DFT results

Q: What does DFT-r2SCAN give for the In(Sn) defect (next to 2 Ge and 2 Si) in triclinic SnGe4Si (P1, No. 1) (substituted fraction x = 1/4)?
A: The ΔE_sub is 0.39 eV.